| Compound | Method | Remark | Result |
|---|---|---|---|
| cubic InP(110) with an orthorhombic TlF(001) overlayer | r²SCAN+rVV10 | - | interfacial work of separation 0.579 J m-2; shortest distance across the interface 2.14 Å; dipole potential step across the interface -1.09 eV |
| rhombohedral InGaZnO4(11-20) with a hexagonal Nd(0001) overlayer | r²SCAN+rVV10 | this method failed a lab check: work of separation | interfacial work of separation 3.15 J m-2 |